DFT results

[vdW-DF] IrAlO4 (Cmmm) (remark: doubtful: it includes the strain energy of another functional's geometry): energy per atom referenced to the I41md atomic arrangement = 55.67 meV/atom
[DFT-r2SCAN] ZrSnO4 (P-42_1m, no. 113): energy per atom referenced to the I41md atomic arrangement = -0.246 meV/atom